| Crystal | Space group | Functional | Result |
|---|---|---|---|
| CaNiH<sub>3</sub> | Pm-3m | r²SCAN | current spin polarisation (positive for majority spin) 0.0 % |
| ScIr3B4 | P63/m | r2SCAN+rVV10 | current spin polarisation (positive for majority spin) 0.0 %; Fermi velocity (RMS average) 4.00 10⁵ m/s; smallest principal plasma frequency 1.81 eV; electron mean free path–resistivity product λρ_0 54.0 10⁻¹⁶ Ω m²; best-axis ρλ product 44.1 10⁻¹⁶ Ω m²; resistivity times electron mean free path along the axis where the product is largest 60.9 10⁻¹⁶ Ω m² |
| Fe<sub>2</sub>NiIr | I4/mmm | r²SCAN | current spin polarisation (positive for majority spin) 0.0 %; smallest principal plasma frequency 3.42 eV; max. eigenvalue of the ω<sub>p</sub> tensor 5.58 eV; electron mean free path–resistivity product λρ_0 10.7 10⁻¹⁶ Ω m²; best-axis ρλ product 6.3 10⁻¹⁶ Ω m²; resistivity times electron mean free path along the axis where the product is largest 16.4 10⁻¹⁶ Ω m² |
| Sr5Ge3 | I4/mcm | r²SCAN | current spin polarisation (positive for majority spin) 0.0 %; smallest principal plasma frequency 0.60 eV; max. eigenvalue of the ω<sub>p</sub> tensor 1.32 eV; electron mean free path–resistivity product λρ_0 102.0 10⁻¹⁶ Ω m²; best-axis ρλ product 72.9 10⁻¹⁶ Ω m²; resistivity times electron mean free path along the axis where the product is largest 504.6 10⁻¹⁶ Ω m² |